At the PBE level, monoclinic O<sub>6</sub>SbSr<sub>2</sub>V [No. 6] (+2% uniaxial strain parallel to [100]) shows a cell volume per atom of 16.4 A^3/atom.